1. Zn6TeS5 (P31m, no. 157): OFR2 (remark: doubtful: it includes the strain energy of another functional's geometry) energy of mixing from ZnTe and ZnS in the P63mc structure 23.89 meV/atom